At the PET-OMat-S (machine-learned potential) level, neutral interstitial germanium in LaCoGe (lanthanum cobalt germanide) in P4/nmm (relative to the pure elements, supercell of 24 atoms) shows a ΔE_f of 1.60 eV.

According to DFT-HSE06, a neutral palladium vacancy (site 3 of 7) in Pd-Sn compound Pd13Sn2 in P-1 (30-atom supercell, Pd-rich conditions) (remark: doubtful: it includes the strain energy of another functional's geometry) has a ΔE_f of 1.12 eV.

At the DFT-PBEsol level, a neutral hafnium vacancy (site 2 of 2) in Sc-Hf-Ir compound ScHf3Ir12 in P4/mmm (relative to the pure elements, supercell of 32 atoms) shows a ΔE_f of 6.03 eV.

According to DFT-HSE06, neutral hydrogen at an interstitial site in Pd-Al compound Pd3Al in P4/mbm (32-atom supercell, Al-rich conditions) (remark: doubtful: it includes the strain energy of another functional's geometry) has a ΔE_f of -0.44 eV.

At the MACE-MPA-0 (machine-learned potential) level, a neutral zirconium vacancy (site 2 of 5) in Hf-Zr-Al compound HfZr12Al3 in P4/mmm (relative to the pure elements, supercell of 32 atoms) shows a ΔE_f of 2.12 eV.

According to DFT-r2SCAN, neutral xenon at an interstitial site in HfWO5 (hafnium tungsten oxide) in C2/m (relative to the pure elements, supercell of 28 atoms) has a ΔE_f of 3.44 eV.

According to DFT (LDA), neutral boron at an interstitial site in Au-Cu-Sn-Bi compound Au2Cu4Sn3Bi3 in P3m1 (relative to the pure elements, supercell of 36 atoms) (remark: doubtful: it includes the strain energy of another functional's geometry) has a ΔE_f of 2.22 eV.

At the DFT-HSE06 level, a neutral silver-on-rhodium antisite defect in AgRhF4 (silver rhodium fluoride) in P21/c (relative to the pure elements, supercell of 24 atoms) (remark: doubtful: it includes the strain energy of another functional's geometry) shows a ΔE_f of 3.17 eV.

At the DFT-HSE06 level, a neutral Te vacancy (site 1 of 6) in MgHg2Te3 in P3m1 (48-atom cell, from the pure elements) (remark: doubtful: it includes the strain energy of another functional's geometry) shows a ΔE_f of 1.56 eV.

According to DFT-HSE06, a neutral Ti-on-Pd antisite in TiRh2Pd in P4/mmm (32-atom cell, from the pure elements) (remark: doubtful: it includes the strain energy of another functional's geometry) has a ΔE_f of -1.08 eV.

According to PET-OMAD-S (machine-learned potential), a neutral zirconium vacancy (site 4 of 4) in ordered Zr0.625Ti0.375N in Cmm2 (relative to the pure elements, supercell of 32 atoms) has a ΔE_f of 3.41 eV.

According to DFT-PBEsol, a neutral aluminum vacancy (site 4 of 6) in ordered Ga0.4Al0.6P0.5Sb0.5 in P1 (relative to the pure elements, supercell of 40 atoms) (remark: doubtful) has a ΔE_f of 1.97 eV.

According to PET-OMAD-S (machine-learned potential), a neutral palladium-on-antimony antisite defect in Pd3 S2 Sb2 in I213 (relative to the pure elements, supercell of 28 atoms) (remark: doubtful: this method may have relaxed the cell to another structure than the given one) has a ΔE_f of 1.03 eV.

At the DFT-HSE06 level, a neutral copper-on-calcium antisite defect in Ca-Pt-Cu compound Ca2Pt3Cu in R-3m (relative to the pure elements, supercell of 24 atoms) (remark: doubtful: it includes the strain energy of another functional's geometry) shows a ΔE_f of 1.90 eV.

At the r2SCAN+rVV10 level, a neutral lead-on-iodine antisite defect (next to 1 Mn and 2 Pb) in PbMn2I6 (lead manganese iodide) in C2/m (relative to the pure elements, supercell of 36 atoms) shows a ΔE_f of 3.28 eV.

According to DFT-r2SCAN, a neutral Ag-on-Hf antisite in HfCo4Ag in F-43m (24-atom cell, from the pure elements) has a ΔE_f of 2.06 eV.